Computed values

According to MACE-MPA-0 (machine-learned potential), Mg2TiSiO6 (R3) (+3% uniaxial strain along [0001], other dimensions held) has an energy relative to the unstrained cell of 7.037 meV/atom and a uniaxial stress, positive in tension of 7.480 GPa. According to PBEsol, 4H-Ge (P63/mmc) (+2.25% biaxial strain in the (10-10) plane) (remark: doubtful) has an energy relative to the unstrained cell of 10.75 meV/atom. According to r²SCAN, tetragonal Br5 Li1 Na4 (I4/mmm, no. 139) (uniaxial [001] strain of +1%) has an energy relative to the unstrained cell of 0.328 meV/atom and a uniaxial stress, positive in tension of 0.411 GPa. At the PET-OMat-S (machine-learned potential) level, tetragonal Cd2 S1 Se1 (P-4m2, no. 115) (+4.5% (001) biaxial strain, out-of-plane dimension fixed) shows an energy relative to the unstrained cell of 32.93 meV/atom and a mean in-plane stress, positive in tension of 3.804 GPa. According to SevenNet-l3i5 (machine-learned potential), a two-dimensional structure of I2 Mn1 (-2% uniaxial strain along the shortest lattice vector) has an energy relative to the unstrained cell of 0.991 meV/atom and a uniaxial stress, positive in tension of -0.318 N/m. At the PBE level, cubic Ba1 Hf2 O6 Sr1 (Fm-3m, no. 225) (biaxially strained by -1.2% in the (001) plane) shows an energy relative to the unstrained cell of 5.285 meV/atom and a mean in-plane stress, positive in tension of -4.757 GPa. According to PET-OMAD-S+D3(BJ) (machine-learned potential), rh-In2O3 (biaxially strained by +3.6% in the (0001) plane) has an energy relative to the unstrained cell of 29.49 meV/atom and a mean in-plane stress, positive in tension of 10.48 GPa. According to EAM (force field), orthorhombic Co3 Cu2 Ni3 (Pmm2, no. 25) (biaxially strained by +2% in the (100) plane) has an energy relative to the unstrained cell of 8.145 meV/atom and a mean in-plane stress, positive in tension of 5.547 GPa.